Task: estimate the DD-r2SCAN + one-dimensional multiphonon theory with HSE06 coupling result for Ag replacing Hf in ordered Hf₀.₅Zr₀.₅O₂ in #7 (total spin moment of 2 μB in the +1 charge state and 1 μB in the 0 charge state, with a metastable structure in the 0 charge state) (remark: the same atoms are lower as another defect; the carrier changes its orbital on the way; the host also self-traps holes; from an extrapolated curve; such values missed their lab check badly, and real capture can be far faster).
Answer: direct multiphonon capture cross-section at 300 K (hole capture at charge 0) 4.8e-15 cm²

Task: estimate the r2SCAN meta-GGA result for an In atom (bonded to 6 O; 3.75 Å from the defect) at an O vacancy holding one H (charge -1; as H on metal; the missing O was bonded to 1 In and 3 Zn; nearest metals Zn at 1.7 Å, Zn at 1.9 Å, In at 2.1 Å, Zn at 2.6 Å and Zn at 2.9 Å) in a-In-Zn-O (cation ratio In:Zn = 1:5) (remark: such values missed their lab check, which had only other elements; a learned potential made the glass; it may ionize in a larger cell; metals trap two of the electrons, and in HSE06 such forms are almost never as stable as charge +1).
Answer: quadrupole coupling C_Q of ¹¹⁵In -180 MHz and field-gradient asymmetry η 0.64